{"formula": "Pd2Y2Si", "sg": "C2/c", "xc": "r²SCAN", "colour CIELAB (L*)": 77, "colour CIELAB (a*)": -1, "colour CIELAB (b*)": 7, "colour CIELAB (C*)": 8}
{"formula": "MgBa3Te2O9", "sg": "P-3m1", "xc": "r²SCAN", "mean Bader charge (Ba) [e]": 1.60, "mean Bader charge (Mg) [e]": 1.78, "mean Bader charge (Te) [e]": 2.77, "mean Bader charge (O) [e]": -1.35}
{"formula": "IrNbSi", "sg": "Pnma", "xc": "r²SCAN", "states at the Fermi level [per eV per atom]": 0.19}
{"formula": "CoV3Zr2", "sg": "R-3m", "xc": "r²SCAN", "resistivity times mean free path along worst axis [×10⁻¹⁶ Ω m²]": 23.7}
{"formula": "La2Ru2Ga", "sg": "Cmce", "xc": "r²SCAN", "plasma frequency [eV]": 2.94, "rms Fermi velocity [×10⁵ m/s]": 3.44, "resistivity times mean free path [×10⁻¹⁶ Ω m²]": 21.6, "lowest plasma frequency [eV]": 2.76, "highest plasma frequency [eV]": 3.27, "resistivity times mean free path along best axis [×10⁻¹⁶ Ω m²]": 17.2}
{"formula": "BaB2S4", "sg": "R-3", "xc": "HSE06", "calculated band gap [eV]": 3.88}
{"formula": "Ba4SrMg5", "sg": "P4/mmm", "xc": "r²SCAN", "permittivity at 633 nm (ε1)": -1.8, "permittivity at 633 nm (ε2)": 13}
{"formula": "IrRu2", "sg": "C2/m", "case": "193Ir nuclear gamma resonance (NGR) spectrum", "xc": "r²SCAN", "isomer shift against Ir metal (Ir) [mm/s]": 0.82}
{"formula": "MnCuTeO6", "sg": "P42nm", "xc": "r2SCAN+U", "shear modulus [GPa]": 73.5, "Young's modulus [GPa]": 196, "Poisson ratio": 0.33, "density [g/cm³]": 6.07, "hydrostatic bulk modulus [GPa]": 188, "universal anisotropy index": 0.60}
{"formula": "K2ZnPu3O12", "sg": "P-1", "xc": "r²SCAN", "volume [Å³ per atom]": 17.3}
{"formula": "CsPt4O8", "sg": "R-3m", "xc": "r²SCAN", "nearest neighbours (Pt–O) [Å]": 2.03, "nearest neighbours (Cs–O) [Å]": 3.14}
{"formula": "C15H14F2N2O", "sg": "P21212", "xc": "r2SCAN+rVV10", "distance to the next valence band [eV]": 0.00}
{"formula": "Bi4Rh", "sg": "P4/nbm", "xc": "r2SCAN+rVV10", "mean Bader basin volume (Rh) [Å³]": 20.2, "mean Bader basin volume (Bi) [Å³]": 28.6}
{"formula": "Sc2ZrSn", "sg": "P4/mmm", "xc": "r²SCAN", "reflectance (450 nm) [%]": 49, "reflectance (550 nm) [%]": 45, "reflectance (633 nm) [%]": 43, "reflectance (650 nm) [%]": 45}
{"formula": "Rh2ZnSn4", "sg": "R-3m", "xc": "r²SCAN", "field gradient Vzz (Rh) [×10²¹ V/m²]": -0.86, "field gradient's asymmetry (Rh)": 0.00, "field gradient Vzz (Zn) [×10²¹ V/m²]": -9.16, "field gradient's asymmetry (Zn)": 0.00, "quadrupole coupling size (Zn) [MHz]": 27.0, "highest NQR line (Zn) [MHz]": 8.10}
{"formula": "Th2Ge", "sg": "I4/mcm", "xc": "r²SCAN", "mean Bader charge (Th) [e]": 0.74, "mean Bader charge (Ge) [e]": -1.47}
{"formula": "TiU2Tl2S6", "sg": "C2/m", "xc": "r2SCAN+rVV10", "volume [Å³ per atom]": 26.4}
{"formula": "MoWZrO8", "sg": "P3m1", "xc": "HSE06", "calculated least direct gap [eV]": 4.78, "calculated band gap with spin-orbit coupling [eV]": 4.71, "calculated least direct gap with spin-orbit coupling [eV]": 4.71}
{"formula": "InTl4F5", "sg": "I4", "xc": "r²SCAN", "energy above hull [meV/atom]": 83, "cohesive energy [eV/atom]": 3.35, "density [g/cm³]": 8.31, "formation energy with spin-orbit coupling [eV/atom]": -1.772}
{"formula": "PdRhV2", "sg": "P4/mmm", "xc": "r²SCAN", "permittivity at 633 nm (ε1)": -4.9, "permittivity at 633 nm (ε2)": 35}
{"formula": "Cu5Pd6Sb", "sg": "Cmmm", "xc": "r²SCAN", "absorption of a small sphere in water (400 to 700 nm) [μm²/μm³]": 20, "absorption of a small sphere in water (700 to 1350 nm) [μm²/μm³]": 4.9}
{"formula": "Os2CeLaAs2O2", "sg": "P4mm", "xc": "r²SCAN", "formation energy [eV per atom]": -1.87}
{"formula": "MnRbCs2Cl6", "sg": "I4/mmm", "xc": "r2SCAN + SOC", "magnetic anisotropy constant [MJ/m³]": 0.21, "magnetic anisotropy energy [meV per magnetic atom]": 0.42, "spin magnetisation [T]": 0.15}
{"formula": "C12H30N8O6Pt", "sg": "P-1", "xc": "r2SCAN+rVV10", "distance to the next valence band [eV]": 0.61}
{"formula": "Al5Cu2La", "sg": "Immm", "xc": "r²SCAN", "permittivity at 633 nm (ε1)": 2.0, "permittivity at 633 nm (ε2)": 34}
{"formula": "Ca2Cu3Al", "sg": "P63/mmc", "xc": "r²SCAN", "formation energy [eV per atom]": -0.18}
{"formula": "Al2Ba", "sg": "Imma", "xc": "r²SCAN", "states at the Fermi level per eV per atom of its element (Ba 5d)": 0.094, "states at the Fermi level per eV per atom of its element (Al 3p)": 0.091}
{"formula": "Sc2MgInC", "sg": "P4/mmm", "xc": "r²SCAN", "permittivity at 633 nm (ε1)": 1.5, "permittivity at 633 nm (ε2)": 13}
{"formula": "CaTiP2O8", "sg": "P-3m1", "xc": "r²SCAN", "hole mass (in the ab plane) [m_e]": 9.5, "hole mass (along c) [m_e]": 4.4}
{"formula": "Zn8O14B3H3", "sg": "R32", "xc": "r2SCAN shifted to the HSE06 gap", "refractive index at long wavelengths": 1.64, "electronic permittivity": 2.69, "refractive index at 589 nm": 1.66, "birefringence at long wavelengths": 0.003, "birefringence at 589 nm": 0.003, "Abbe number": 44}
{"formula": "AuTiB", "sg": "Cmcm", "xc": "r²SCAN", "mean Bader basin volume (Ti) [Å³]": 9.0, "mean Bader basin volume (Au) [Å³]": 19.2, "mean Bader basin volume (B) [Å³]": 9.5}
{"formula": "ordered Rb0.5K0.5SnSb", "sg": "P3m1", "xc": "HSE06", "calculated least direct gap [eV]": 0.73, "calculated band gap with spin-orbit coupling [eV]": 0.58, "calculated least direct gap with spin-orbit coupling [eV]": 0.63}